{"compound": "Al₆N₅As", "space_group": "Cm, monoclinic", "method": "GGA-PBEsol", "calculated band gap [eV]": 0.0}
{"compound": "cubic CdSe", "space_group": "F4̄3m, cubic", "system": "[001] axis strained by +3%, remaining dimensions unchanged", "method": "PET-OMat-S (machine-learned potential)", "lowest optical phonon at the zone centre (negative if imaginary) [cm⁻¹]": 145.7}
{"compound": "LiAgS2", "space_group": "Pnnm", "method": "LDA", "remark": "doubtful: it includes the strain energy of another functional's geometry", "formation energy [eV per atom]": -0.6}
{"compound": "SnI₂", "system": "sheet", "method": "r²SCAN", "electron affinity [eV]": 3.6}
{"compound": "CuCo2Ni", "space_group": "Pmm2", "method": "r²SCAN", "remark": "doubtful: it includes the strain energy of another functional's geometry", "formation energy [eV per atom]": 0.1}
{"compound": "SnS₂", "system": "sheet, biaxial strain ε∥ = +1.5%", "method": "LDA", "energy relative to the unstrained cell [meV/atom]": 4.703, "mean in-plane stress, positive in tension [N/m]": 1.353}
{"compound": "CoTiGe", "space_group": "P6̄2m, hexagonal", "system": "under biaxial strain of +1.5% in the (0001) plane, other dimensions fixed", "method": "GGA-PBE", "remark": "doubtful: the average over energy may be far from the value at the Fermi level itself, and can even change the other way", "density of states within about 0.2 eV of the Fermi level [states/eV per atom]": 0.826, "spin polarisation near the Fermi level [%]": 14.73}
{"compound": "ordered Ge₀.₅Si₀.₅O₂", "space_group": "Cmmm, orthorhombic", "system": "under +1.5% shear between [001] and [010]", "method": "r²SCAN", "energy relative to the unstrained cell [meV/atom]": 1.032, "shear stress [GPa]": 2.588}
{"compound": "Ga₃PAs₂", "space_group": "Imm2, orthorhombic", "system": "under uniaxial strain of -0.75% in the [001] direction", "method": "GGA-PBE", "lattice constant a [Å]": 4.014, "lattice constant b [Å]": 12.04, "lattice constant c [Å]": 5.619, "density [g/cm³]": 4.769, "mean distance to the nearest neighbour [Å]": 2.419, "shortest distance from As to its first shell of neighbours [Å]": 2.471}
{"compound": "ordered PtNiSi₀.₅Ge₁.₅", "space_group": "Pm, monoclinic", "method": "GGA-PBE", "density of states within about 0.2 eV of the Fermi level [states/eV per atom]": 0.359}
{"compound": "NbSSe", "space_group": "P6̄m2, hexagonal", "method": "r²SCAN", "density of states within about 0.2 eV of the Fermi level [states/eV per atom]": 0.866}
{"compound": "Ti₂BiNaO₆", "space_group": "P4mm, tetragonal", "method": "GGA-PBE", "bulk modulus [GPa]": 62}
{"compound": "WMoTe2S2", "system": "sheet, +4.8% biaxial strain in its plane", "method": "GGA-PBE", "work function [eV]": 5.0}
{"compound": "ordered In₀.₅Ga₀.₅S₀.₂₅Se₀.₇₅", "space_group": "P3m1, trigonal", "method": "PBE+D3(BJ)", "hole mass (harmonic mean over directions) [m_e]": 0.350}
{"compound": "HfZr2TiO8", "space_group": "P-42m", "system": "+1.5% uniaxial strain along [001]", "method": "GGA-PBEsol", "calculated band gap [eV]": 3.4}
{"compound": "Sn₅MgO₆", "space_group": "Cm, monoclinic", "system": "at 10 GPa", "method": "r²SCAN+D3(BJ)", "lattice constant a [Å]": 9.926, "lattice constant b [Å]": 5.225, "lattice constant c [Å]": 6.750, "density [g/cm³]": 6.840, "mean distance to the nearest neighbour [Å]": 2.077, "shortest distance from O to its first shell of neighbours [Å]": 1.972}